Simulation summary

Q: What does HSE06 ΔSCF on r²SCAN+rVV10 geometries give for a P atom (bonded to 3 H, and to Hf of the surface) of intact adsorbed PH3 on monoclinic HfO₂(1̄11) hydroxylated to 2.3 bridged and 2.3 terminal OH groups/nm² (at a coverage of 0.76/nm²) (remark: not checked against measurements)?
A: The ΔBE(P 2p3/2) vs. gas-phase PH₃ (reference P bonded to 3 H) is -0.61 eV.

Q: What does rev-vdW-DF2 with HSE06 band edges give for C substituting for Ga in ordered Ga₀.₁₂₅Al₀.₈₇₅N (Cm) (ordered alloy, elemental reference states for all atomic chemical potentials) (remark: not checked against measurements)?
A: The E_form (E_F at midgap) is 4.29 eV and the energetically most favorable charge state, Fermi level halfway between VBM and CBM is 1 e.

Q: What does scalar-relativistic LDA give for a pair of neutral Be and Al atoms in vacuum (lowest electronic state found, relative to the separated-atom limit) (remark: not checked against measurements)?
A: The energy relative to the separated atoms at R = 0.05 Å is 10731.3 eV, the energy relative to the separated atoms at R = 0.07 Å is 6872.3 eV, the energy relative to the separated atoms at R = 0.1 Å is 4110.8 eV, the energy relative to the separated atoms at R = 0.125 Å is 2893.3 eV, the energy relative to the separated atoms at R = 0.15 Å is 2131.5 eV and the energy relative to the separated atoms at R = 0.2 Å is 1280.5 eV.

Task: estimate the ωB97M(2)//PBE0-D3(BJ) result for the gas-phase reaction Co(iPr-amd)2 + H2 → CoH(iPr-amd) + HiPr-amd (iPr-amd: N,N'-diisopropylacetamidinato) (remark: not checked against measurements; the saddle lies below the separated products; oxidative addition wasn't searched).
Answer: one-step activation enthalpy at 298 K relative to the separated reactants 73.6 kJ mol⁻¹

Q: What does scalar-relativistic Hartree-Fock give for an isolated pair of neutral Al and La atoms (lowest electronic state found, classical scattering by the repulsive part of the potential, by centre-of-mass energy) (remark: not checked against measurements)?
A: The momentum-transport cross section for collisions at 100 eV is 4.63 Å², the momentum-transport cross section for collisions at 300 eV is 2.54 Å², the momentum-transport cross section for collisions at 1000 eV is 1.24 Å² and the momentum-transport cross section for collisions at 3000 eV is 0.586 Å².

Task: estimate the HSE06 hybrid DFT result for Fe substituting for Ti in anatase TiO₂ (ground-state configuration in each charge state) (remark: the supercell may bias an open shell's anisotropy; not checked against measurements).
Answer: variation in defect formation energy with Fermi level at the top of the valence band, charge state -1, isotropic volume change of -1.5% 34 meV, ΔE_form (-2% biaxial strain, (001) plane, q = -1, E_F at VBM) 130 meV and formation energy change ΔE_form at the VBM for defect charge -1 (uniaxial stress ∥ [100], -1% strain) 29 meV

Task: estimate the DFT (PBEsol) result for a random distribution of silicon vacancies in RuSi (Pm3̄m) (24% of Si sites, equivalent to 11.8 per 100 total lattice sites).
Answer: smallest nearest-neighbour separation between silicon atoms 2.62 Å, minimum Si–Ru nearest-neighbor distance 2.33 Å and smallest nearest-neighbour separation between ruthenium atoms 2.39 Å

Q: What does r2SCAN meta-GGA give for the (0001) Shockley partial with b = 1/3⟨1-100⟩ and 90° character in InN (P6₃mc) (Burgers vector 1/3⟨1-100⟩, line along ⟨11-20⟩, glide plane (0001), core structure: glide set, with the double-period reconstruction, dipole array with cores 17 Å apart) (remark: not checked against measurements)?
A: The coefficient of ln(R/r_c) in the elastic energy per unit length is 0.177 eV/Å and the dislocation excess volume per unit length (average of In and N cores) is 0.0 Å³/Å.

Task: estimate the RPBE//rev-vdW-DF2 result for HCHO(a) → HCO(a) + H(a) on the Si-terminated (111) face of NiSi₂ (remark: not checked against measurements).
Answer: ΔE_r (each adsorbed species calculated separately) 0.60 eV

Q: What does ωB97X-D3(BJ) give for gaseous B(CH2Ph)Cl2 (name: (benzyl)dichloroborane)?
A: The zero-point vibrational energy is 3.457 eV.

Q: What does r²SCAN+rVV10 give for the reaction O-H* + Ru(PhEt)(Et-chd) → O-Ru(Et-chd)(PhEt·H)* (Ru(PhEt)(Et-chd) = (1-ethyl-1,4-cyclohexadiene)(ethylbenzene)ruthenium) on model native oxide of W: a-WO₃, 4.1 OH nm⁻² (lateral cell area: 1.46 nm²) (remark: one patch of a glass that a learned potential made; the path runs on past a lower product)?
A: The H-C distance of the bond formed in the reaction, in the product geometry is 1.09 Å and the Ru-O distance of the bond formed in the reaction, in the product geometry is 2.22 Å.

Task: estimate the transition-state theory on RPBE//r²SCAN+rVV10 result for the reaction H2(g) + Cl* → H* + HCl(g) (exchange with a surface group; the two bonds swap partners) at a surface Ge atom on chlorine-covered germanium (110) surface (1.36 nm² slab cell) (remark: not checked against measurements; a higher saddle may lie on the way; includes the strain of a crowded layer).
Answer: log10 of the reaction rate per free site in s⁻¹ from the gas at 1 Torr and 300 °C -11.4, log10 of the reaction rate per free site in s⁻¹ from the gas at 1 Torr and 400 °C -9.1 and log10 of the reaction rate per free site in s⁻¹ from the gas at 1 Torr and 500 °C -7.3

Task: estimate the RPBE result for As substituting for Si at the coincidence interface of Si-terminated CoSi2(111) with β-Si3N4(0001) (one solute atom per 0.49 nm², matched at 4:1 surface cells, rotated by 0°, Si3N4 strained by -1.2% and -1.2%) (remark: not checked against measurements; an idealized interface, with no sites tried inside the Si3N4).
Answer: solute segregation energy to the energetically preferred site from a substitutional site in bulk CoSi₂ (negative if bound) -0.11 eV

Q: What does DFT-LDA give for rutile-type TiO₂ with 1 substitutional Al on the Ti sublattice and 1 interstitial H per 8-formula-unit cell (lowest-energy ordering identified, epitaxial (001) film strained biaxially by 0%, P1, parent rutile axes with a ≤ b, single-domain state at T = 0 K, strain held fixed) (remark: the same calculation in r2SCAN+rVV10 missed its lab check; undoped rutile TiO2 comes out much too soft)?
A: The through-thickness large-signal dielectric constant κ for a ±1 MV/cm field swing is 116, the polarisation response to a 1 MV/cm field normal to the film, in the less polarisable sense is 10.20 μC cm⁻² and the out-of-plane W_st at 1 MV/cm (stiffer field polarity) is 4.93 J/cm³.

Task: estimate the ωB97M-V//ωB97X-D3(BJ) result for gaseous WCp⁻ (triplet, anion of: (cyclopentadienyl)tungsten) (remark: the singlet is spin-contaminated, so the true gap is probably about twice this; a ground state's spin is unsure).
Answer: ΔE(triplet → singlet) excluding zero-point energy 0.17 eV

Task: estimate the HSE06 ΔSCF on r²SCAN geometries result for the H-C pair (Hᵢ–C_Al) in alpha-Al₂O₃ (charge +2, atom: O with 1 H at 1.01 Å and 3 Al at 1.88 to 1.91 Å, 1.0 Å from the defect) (remark: such values missed their lab check).
Answer: O 1s core-level binding energy shift from the defect-free crystal 2.51 eV

Q: What does r²SCAN + harmonic transition-state theory give for model 2 of the a-SiO₂/a-InGaZnO₄ interface with a nearby oxygen vacancy (0.5 Å into the amorphous SiO2 from interface 2, total charge +1, reaction: H in the O vacancy → the vacancy + H on a nearby anion) (remark: one path at one site in one model; only H's modes are counted, with one too many at the saddle; no tunnelling; not checked against measurements)?
A: The H/D KIE for the forward step at 125 °C is 1.3 and the H/D KIE for the forward step at 400 °C is 1.1.

Task: estimate the HSE06-D3(BJ)//r²SCAN+rVV10 result for the reaction O-[C3H9Si]* + MoCl5 → O-MoCl4* + [C3H9Si]Cl at a full inhibitor layer of (dimethylamino)trimethylsilane (bound by SiMe3(NMe2) + H* → SiC3H9* + C2H7N; 0.7 per nm²) on methylated amorphous SiO2 (a model of SiOCH), with 2.8 Si-CH3 and 1.4 OH per nm² (1.45 nm² cell) (remark: not checked against measurements; one patch of a glass that a learned potential made; the slab may have a lower form).
Answer: ΔE_TS (vs. separated reactants) 1.35 eV, E_a from the adsorbed state 2.10 eV, reaction energy with the products still adsorbed, referenced to the separated reactants -0.80 eV and energy of the separated products relative to the separated reactants -0.22 eV

Task: estimate the r²SCAN on r²SCAN+rVV10 geometries result for a C atom (bonded to H and 2 C, and to Mo of the surface; C-C 1.43 to 1.45 Å, C-surface Mo 2.53 Å) of intact adsorbed pyridine on Mo(110) (clean surface) (at a coverage of 0.89/nm²).
Answer: ground-state Bader charge of C -0.27 e, Bader charge on C in the core-hole state, including the charge of the hole -1.25 e and increase in the adsorbate's Bader electron population with the core hole (an overestimate of the charge transfer) 0.83

Q: What does LC-ωPBE-D3(BJ)/SMD//B3LYP-D4 with no outer waters give for the aqueous conversion of [Cu(NH3)(H2O)2]⁺ (distorted T-shaped, singlet) to [Cu(NH3)(H2O)]⁺ (linear, singlet) (liquid water as the balancing species) (remark: not checked against measurements)?
A: The ΔG°(25 °C) is -4.7 kJ mol⁻¹.

Task: estimate the HSE06 on r²SCAN geometries result for a Zn atom (bonded to 5 O at 1.97 to 2.34 Å) in a-InGaZnO (In:Ga:Zn = 2:2:1) (quenched sample no. 1, free of defects) (remark: such values missed their lab check; a learned potential made the glass; the sign means little, as η is near 1).
Answer: ⁶⁷Zn quadrupole coupling constant (C_Q) -18.6 MHz

Task: estimate the r2SCAN meta-GGA result for the Si vacancy in LaSi₂ (I4₁/amd) (remark: this method missed its lab check on diffusion in compounds).
Answer: defect formation energy (effective), E_f^eff, for the on-stoichiometry crystal at 300 °C 0.75 eV

Task: estimate the r²SCAN+rVV10 with HSE06 band edges result for the Cu interstitial in zincblende InSb (F4̄3m) (optimal growth conditions for doping, Cu at 0 eV on a chemical-potential scale where the pure element is 0) (remark: an unsure finite-size correction; a lower state may be missing; not checked against measurements).
Answer: formation energy E_f of the defect with charge +1 for a Fermi level at the top of the valence band 0.81 eV and E_form (E_F at midgap) 0.99 eV

Q: What does HSE06 hybrid DFT give for P on S's site beside a vacancy of S across the layer in free-standing monolayer 2H-MoS2 (remark: not checked against measurements)?
A: The binding energy for neutral defects (positive means attraction) is 0.24 eV.

Task: estimate the CCSD(T)//ωB97X-D3(BJ) result for the gas-phase dissociative ionization e⁻ + Te(OH)(OiPr) → Te(OiPr) + OH⁺ + 2 e⁻ (remark: not checked against measurements).
Answer: thermochemical threshold at 0 K 15.83 eV

Task: estimate the PBE0-D3(BJ) result for the gas-phase reaction SiH3(NMe2) + HF → SiH2F(NMe2) + H2 (remark: not checked against measurements; the barrier from the reactants' complex may be much higher).
Answer: one-step activation enthalpy at 298 K relative to the separated reactants 93.2 kJ mol⁻¹ and activation entropy ΔS‡ at 298 K and 1 bar, elementary step, referenced to the isolated reactants -145 J/(mol K)

Task: estimate the DFT-LDA result for wurtzite Al₀.₆₇Sc₀.₃₃N doped with Be on 12.5% of cation sites and charge-compensated by vacancies on 4.17% of the N sites (unstressed, disorder represented by a single Al₂₆Sc₁₆Be₆N₄₆ quasirandom cell) (remark: the same calculation in r2SCAN+rVV10 missed its lab check).
Answer: square of the thickness-mode electromechanical coupling factor k_t 29.7 %

Q: What does r²SCAN+rVV10+SOC give for Os_W in free-standing monolayer 2H-WS₂ (remark: such values missed their lab check)?
A: The ε(-/0) − E_v is 1.82 eV, the E_c − ε(-/0) is -0.11 eV and the (0/-1) charge transition level relative to the vacuum level is -3.90 eV.

Task: estimate the r²SCAN+rVV10 result for Ru(acac)3 adsorbed on bare Co(0001) (coverage 0.68 per nm², intact) (remark: this method missed its lab check).
Answer: adsorption energy, negative when adsorption is favourable -2.34 eV

Q: What does r²SCAN+rVV10 give for one O₂ molecule on freestanding O-doped porous monolayer h-BN (one N and the three adjacent atoms removed, O substituting for the 6 rim atoms) (saddle-point configuration for penetration)?
A: The mean outward in-plane relaxation of the nearest atoms around the opening, away from the guest is 0.02 Å, the largest shift in position of a sheet atom is 0.13 Å, the sheet distortion energy ΔE_dist is 0.03 eV and the total spin moment M_s is 2 μ_B.

Q: What does r²SCAN-D4//ωB97X-D3(BJ) give for the gas-phase abstraction Ir(EtCp)(chd) + OH → Ir(cyclo[C(CHCH3)CHCHCHCH])(chd) + H2O (chd: 1,3-cyclohexadiene) (remark: the same calculation in ωB97M-V missed its lab check on activation energies)?
A: The activation enthalpy ΔH‡ at 298 K for the doublet pathway from isolated reactants is -45.8 kJ mol⁻¹.

Q: What does HSE06-D3(BJ)//r²SCAN+rVV10 give for the reaction N-HfCl3* + N2H4 → N-HfCl2(NHNH2)* + HCl (co-reactant's ligand exchange; following N-H* + HfCl4 → N-HfCl3* + HCl; the grafted Hf is bonded to one N and three NH2 of the surface) on β-Si₃N₄(0001) surface with 6.0 NH₂/nm² and 6.0 NH/nm² (1.50 nm² slab cell) (remark: r2SCAN+rVV10 missed its lab check on barriers; a higher saddle may lie on the way)?
A: The reaction barrier starting from an intermediate, E_act is 1.18 eV, the relative energy of the transition state (zero = separated reactants) is 0.50 eV, the E_a,rev (from an intermediate) is 1.10 eV and the overall activation energy, largest rise from any state to a later one, with desorption included is 1.70 eV.